DFT results

Crystal & Space group & Theory & Shear modulus G [GPa] & Tensile modulus [GPa] \\
\hline
MnWO4 & P2/c & r2SCAN+rVV10 & 60 & 158 \\